Simulation summary

rev-vdW-DF2 gives Co(0001) with adsorbed CH3CH(CH)NC(CH3)N a nearest-neighbour C_ads–Co_surf distance of 1.94 angstrom, a nearest-neighbour N_ads–Co_surf distance of 1.88 angstrom, a largest C-C bond length inside the adsorbate of 1.54 angstrom and a maximum C–N bond distance in the adsorbate of 1.49 angstrom.

rev-vdW-DF2 predicts that HCN on Al/Co-terminated CoAl(110) has a nearest-neighbour C_ads–Co_surf distance of 2.02 angstrom, a nearest-neighbour C_ads–Al_surf distance of 2.18 angstrom, a nearest-neighbour N_ads–Al_surf distance of 1.86 angstrom, a nearest-neighbour N_ads–Co_surf distance of 1.99 angstrom, an intra-adsorbate C–H bond length of 1.10 angstrom and an intra-adsorbate C–N bond length of 1.31 angstrom.

rev-vdW-DF2 predicts that CH3N(CH)CHCHNCH3 adsorbed on Co/Si-terminated CoSi(100) has a nearest-neighbour C_ads–Co_surf distance of 1.84 angstrom, a nearest-neighbour C_ads–Si_surf distance of 1.97 angstrom, a nearest-neighbour N_ads–Co_surf distance of 1.95 angstrom, a maximum C–N bond distance in the adsorbate of 1.47 angstrom and a d_C–C of the adsorbed species of 1.49 angstrom.

rev-vdW-DF2 gives surface-bound SiCl2CH2CHCH2 on silicon-terminated CoSi2(111) a nearest-neighbour C_ads–Co_surf distance of 2.08 angstrom, a nearest-neighbour C_ads–Si_surf distance of 2.18 angstrom, a nearest-neighbour Si_ads–Co_surf distance of 2.29 angstrom, a minimum Si(ads)-Si(surf) bond distance of 2.79 angstrom, a largest C-C bond length inside the adsorbate of 1.52 angstrom and an intra-adsorbate C–Si bond length of 1.91 angstrom.